Calculated properties

As measured, Cu3P (Cu3As type, hexagonal) has a density of 7.15 g/cm³. At the DFT-r2SCAN level, trigonal Cu3P (tricopper phosphide) (space group No. 164) (remark: elastically unstable) shows a ρ of 7.39 g/cm³.
According to DFT-r2SCAN, tetragonal Fe2Ge3 (space group No. 116) has an effective density of states at the valence band edge at 300 K of 1.7e+20 per cm³, an energy separation to the next valence band of the same spin of 0.00 eV and an energy separation between the spin-up and spin-down valence-band maxima of 0.02 eV.
According to DFT-r2SCAN, monoclinic Zr2Sn3 (space group No. 12) has a density of states at the Fermi level with spin-orbit coupling of 0.38 per eV per atom.
At the r2SCAN+U+rVV10 level, monoclinic RbCuCl3 (rubidium copper trichloride) (space group No. 15) shows a maximum spin moment within an atomic sphere of 0.59 μB and an energy difference E_non-AM − E_AM between the most stable non-altermagnetic and altermagnetic orders of -9.6 meV per magnetic atom.
According to DFT-r2SCAN, orthorhombic Ca4AgAu3 (space group No. 25) has an ε_1 at 633 nm of -5.4 and an absorptive part ε_2 of the complex permittivity for 633 nm light of 8.6.
At the DFT-r2SCAN level, tetragonal Y2TiNbGe2 (space group No. 115) shows a Nb–Ge nearest-neighbor distance of 2.76 Å, a Ti–Ge nearest-neighbor distance of 2.76 Å and an Y–Ge nearest-neighbor distance of 2.96 Å.
According to r2SCAN+rVV10, rhombohedral SrPb2P2 (space group No. 166) has an average Bader charge of Sr of 1.42 e, an average Bader charge of Pb of 0.55 e and an average Bader charge of P of -1.26 e.
According to r2SCAN+rVV10, cubic ZnMn2Te4 (space group No. 227) has a plasma energy ħω_p of 2.38 eV, a square root of the mean-square Fermi velocity of 3.95 ×10⁵ m/s, a ρλ of 36.0 ×10⁻¹⁶ Ω m² and a degree of transport spin polarisation of 100 %.
According to DFT-HSE06, monoclinic Ca2H3B5O11 (space group No. 5) has a computed energy gap of 7.37 eV.
At the DFT-r2SCAN level, triclinic Na2S2O8 (sodium peroxodisulfate) (space group No. 2) shows a m_e* (DOS) of 15 m_0, an effective conduction band density of states (300 K) of 1.4e+21 per cm³, an energy offset of the second conduction band from the first of 1.83 eV, a valence-band hole effective mass of 12 m_0, a hole density-of-states effective mass of 15 m_0 and an effective density of states at the valence band edge at 300 K of 1.5e+21 per cm³.
At the r2SCAN+rVV10 level, monoclinic Rb2PuZrTe4 (space group No. 10) shows a mean Bader atomic volume of rubidium of 29.4 Å3, a mean Bader atomic volume of plutonium of 23.4 Å3, a mean Bader atomic volume of zirconium of 16.8 Å3 and a mean Bader atomic volume of tellurium of 46.4 Å3.
According to r2SCAN+rVV10, BaAgPuS3 (space group Cmcm) has a J_s of 0.39 T.
According to DFT-r2SCAN, tetragonal V2FeRh (space group No. 123) has an ε_1 at 633 nm of -4.7 and an absorptive part ε_2 of the complex permittivity for 633 nm light of 25.
According to DFT-HSE06, monoclinic NdTbCl3 (space group No. 12) (remark: 4f levels left out) has a computed minimum direct band gap of 1.20 eV.
According to DFT-r2SCAN, tetragonal HfTiZnGa (space group No. 119) has a mean atomic volume of 16.7 Å3/atom.
According to r2SCAN+rVV10, monoclinic PdV2S6 (space group No. 12) has a shear elastic modulus of 27.8 GPa, a Young's modulus of elasticity of 70.2 GPa, a Poisson ratio (ν) of 0.26, a ρ of 4.21 g/cm³, a bulk modulus B of 38.3 GPa and a universal elastic anisotropy index of 3.6.
At the DFT-r2SCAN level, ZnInF5 (space group C2/c) shows a mean atomic volume of 13.5 Å3/atom.
At the r2SCAN+rVV10 shifted to the HSE06 gap level, monoclinic Rb3TbY2S6 (space group No. 12) shows an index of refraction at 589 nm for light polarized perpendicular to the ab-plane of 2.17, a refractive index at 589 nm for light polarized along a of 2.27 and a refractive index at 589 nm for light polarized along b of 2.27.
At the r2SCAN+rVV10 level, Na2Sc2PaSe6 (space group C2/m) shows a magnetic moment per atom of 0.09 μ_B/atom.
At the DFT-r2SCAN level, tetragonal Sr2CaPd4Ga3 (space group No. 115) shows an unscreened Drude ħω_p of 4.06 eV, a lowest principal unscreened plasma frequency of 3.63 eV, a lowest bulk plasmon energy of 11.38 eV, a −Re(ε)/Im(ε) at a wavelength of 633 nm of 0.76, a solar absorptance α_s (opaque) of 37 % and a VLT (10 nm film) of 43 %.
According to DFT-r2SCAN, cubic Sc3AuC (space group No. 221) has a J_s of 0.17 T and a spin polarization at the Fermi level of -8 %.
At the DFT-r2SCAN level, tetragonal CaPtAl5 (space group No. 123) shows a density of electronic states at ε_F of 0.24 per eV per atom.
At the DFT-r2SCAN level, Li3Er2YSe6 (space group C2/m) shows a mean Bader atomic volume of lithium of 4.1 Å3, a mean Bader atomic volume of erbium of 15.3 Å3, a mean Bader atomic volume of yttrium of 14.9 Å3 and a mean Bader atomic volume of selenium of 36.0 Å3.
According to DFT-r2SCAN, rhombohedral Rb2CaZn3F12 (space group No. 166) has a formation energy from the elements of -2.69 eV atom⁻¹.